Simulation summary

compound & case & method & remark & log₁₀ of the forward rate constant k$_f$ (s⁻¹) at 200 °C & log₁₀ of the forward rate constant k$_f$ (s⁻¹) at 300 °C & log₁₀ of the forward rate constant k$_f$ (s⁻¹) at 400 °C & common logarithm of the rate constant of the back reaction in s⁻¹ per site, at 300 °C and unit coverages \\
\hline
dissociation step *CCHCHCHC → *CHCHC + *CHC on the (0001) facet of Ru & - & harmonic transition-state theory on RPBE//rev-vdW-DF2 & - & -5.2 & -2.0 & 0.3 & 2.5 \\
detachment of acac from SiH in SiHOC(CH$_3$)(CHC(CH$_3$)(O))* on Mo(111), with both fragments remaining adsorbed & acac: acetylacetonate & harmonic transition-state theory on r2SCAN+rVV10//rev-vdW-DF2 & the same calculation in rev-vdW-DF2 missed its lab check on barriers; the barrier may be far too high, as the path may not begin at the reactant's lowest pose; no saddle, as the path falls straight to the products & 8.7 & 9.5 & 10.0 & 3.2 \\